First-principles data

Task: estimate the r2SCAN+rVV10 result for CdThNAs in No. 166.
Answer: harmonic average of the effective mass of holes over crystal directions 0.494 m_0

Q: What does LDA give for CsKNaSb in P-3m1?
A: The harmonic average of the effective mass of holes over crystal directions is 0.794 m_0.

Q: What does PBEsol give for PbZn3TeSe3 in Pm?
A: The harmonic average of the effective mass of holes over crystal directions is 0.797 m_0, the polycrystalline shear modulus in the Voigt-Reuss-Hill approximation is 12.49 GPa, the Young's modulus (Voigt–Reuss–Hill average) is 34.06 GPa, the isotropic Poisson ratio (VRH) is 0.364 and the longitudinal sound speed in the polycrystalline material is 3.098 km s⁻¹.

Task: estimate the r2SCAN+D3(BJ)-ATM+SOC result for Hg3As2BrCl in No. 1.
Answer: harmonic average of the effective mass of holes over crystal directions 0.314 m_0 and enthalpy of mixing ΔH_mix from the P-1 end members Hg3As2Cl2 and Hg3As2Br2 1.517 meV/atom

Q: What does r2SCAN give for GaSrPO in No. 156?
A: The harmonic average of the effective mass of holes over crystal directions is 0.272 m_0.

Q: What does AM05 give for Ga4BSb5 in No. 82?
A: The harmonic average of the effective mass of holes over crystal directions is 0.072 m_0.

Task: estimate the MN15-L result for AlGa2ScN4 in No. 115.
Answer: harmonic average of the effective mass of holes over crystal directions 0.883 m_0

Task: estimate the r2SCAN result for GaB4As5 in No. 8.
Answer: harmonic average of the effective mass of holes over crystal directions 0.234 m_0

Task: estimate the HSE06 result for Sr2SiO4 in No. 11 (remark: doubtful).
Answer: harmonic average of the effective mass of holes over crystal directions 3.145 m_0

Q: What does PBEsol give for GaAlCaSe4 in No. 40 (remark: doubtful)?
A: The harmonic average of the effective mass of holes over crystal directions is 0.578 m_0.

Q: What does LDA give for BeTlAlSe4 in I-4?
A: The harmonic average of the effective mass of holes over crystal directions is 0.244 m_0.

Q: What does r2SCAN give for Pb7Se4Te3 in R3m (remark: doubtful)?
A: The harmonic average of the effective mass of holes over crystal directions is 0.151 m_0.

Task: estimate the PBEsol result for Sr2AlTaO6 in I4/m (remark: doubtful).
Answer: harmonic average of the effective mass of holes over crystal directions 1.162 m_0

Q: What does TASK give for Zn3BeS2Se2 in No. 35?
A: The harmonic average of the effective mass of holes over crystal directions is 0.480 m_0.

Task: estimate the r2SCAN result for ZnBaOTe in No. 156.
Answer: harmonic average of the effective mass of holes over crystal directions 0.319 m_0

Task: estimate the WC result for PbZnSe2 in Cm (remark: doubtful).
Answer: harmonic average of the effective mass of holes over crystal directions 0.400 m_0

Task: estimate the r2SCAN+rVV10 result for SnGeSeTe in No. 31.
Answer: harmonic average of the effective mass of holes over crystal directions 0.340 m_0, polycrystalline shear modulus in the Voigt-Reuss-Hill approximation 16.61 GPa, Young's modulus (Voigt–Reuss–Hill average) 41.23 GPa and isotropic Poisson ratio (VRH) 0.241

Q: What does r2SCAN give for SnNa2GeTe4 in No. 42 (remark: doubtful)?
A: The harmonic average of the effective mass of holes over crystal directions is 0.609 m_0.

Q: What does SCAN+rVV10 give for KCdCl2Br in P4/mmm (remark: doubtful)?
A: The harmonic average of the effective mass of holes over crystal directions is 0.538 m_0.

Q: What does LDA give for LiBaSeH in P4/nmm?
A: The harmonic average of the effective mass of holes over crystal directions is 0.451 m_0.

Q: What does r2SCAN give for Sn2NaCsO3 in No. 5?
A: The harmonic average of the effective mass of holes over crystal directions is 0.761 m_0.

Q: What does LDA give for NbTlBa2O6 in No. 87 (remark: doubtful)?
A: The harmonic average of the effective mass of holes over crystal directions is 0.864 m_0.

Task: estimate the MGGAC result for SnBaLi2O4 in No. 121 (remark: doubtful).
Answer: harmonic average of the effective mass of holes over crystal directions 1.724 m_0

Task: estimate the WC result for LiKS in No. 129 (remark: doubtful).
Answer: harmonic average of the effective mass of holes over crystal directions 1.103 m_0

Task: estimate the r2SCAN result for Ga6N5P in P31m.
Answer: harmonic average of the effective mass of holes over crystal directions 0.440 m_0

Task: estimate the optPBE-vdW result for HgBe3S2Se2 in No. 42.
Answer: harmonic average of the effective mass of holes over crystal directions 0.334 m_0, polycrystalline shear modulus in the Voigt-Reuss-Hill approximation 38.54 GPa, Young's modulus (Voigt–Reuss–Hill average) 97.91 GPa, maximum phonon frequency at Γ (simulation cell) 532.2 1/cm, enthalpy of mixing ΔH_mix from the P-4m2 end members Be2SSe and Hg2SSe 65.19 meV/atom and isotropic Poisson ratio (VRH) 0.270

Task: estimate the r2SCAN+D4 result for Zn2Cd2TeS3 in No. 8 (remark: doubtful).
Answer: harmonic average of the effective mass of holes over crystal directions 0.483 m_0

Q: What does PBEsol give for SnRbP in No. 156?
A: The harmonic average of the effective mass of holes over crystal directions is 0.351 m_0, the polycrystalline shear modulus in the Voigt-Reuss-Hill approximation is 16.98 GPa, the Young's modulus (Voigt–Reuss–Hill average) is 42.83 GPa, the elastic tensor component C11 is 64.84 GPa and the elastic tensor component C12 is 17.57 GPa.

Q: What does PBEsol give for Al4In2P3Sb3 in No. 156?
A: The harmonic average of the effective mass of holes over crystal directions is 0.189 m_0, the polycrystalline shear modulus in the Voigt-Reuss-Hill approximation is 31.39 GPa, the Young's modulus (Voigt–Reuss–Hill average) is 80.44 GPa, the elastic tensor component C11 is 109.0 GPa and the elastic tensor component C12 is 39.82 GPa.

Task: estimate the r2SCAN result for Rb2NaTeF in No. 123.
Answer: harmonic average of the effective mass of holes over crystal directions 0.611 m_0

Q: What does SCAN+rVV10 give for LaSrNO in No. 160 (remark: doubtful)?
A: The harmonic average of the effective mass of holes over crystal directions is 1.712 m_0.

Q: What does LDA give for PdTl2Cl6 in Fm-3m (remark: doubtful)?
A: The harmonic average of the effective mass of holes over crystal directions is 2.009 m_0.